DFT results

At the r2SCAN level, tetragonal W5Si3 shows a ΔEf of 0.00 eV per atom. Experiment gives it a formation enthalpy of -170 kJ/mol. At the r2SCAN level, BaPd5 [P6/mmm] shows a ΔEf of -0.36 eV per atom.